HSE06 predicts that NaSrP (sodium strontium phosphide) (space group #216) has a calculated E$_g$ of 2.29 eV.
r2SCAN predicts that Sc$_2$SbO (space group #59) has a ΔH$_f$ of -2.17 eV/atom.
r2SCAN gives SrAs$_2$O$_6$(2-1-12) (space group #162) a specific surface energy of 0.83 J m-2.
r²SCAN+rVV10 gives Al$_2$SiS (space group #122) a B$_0$ of 73 GPa.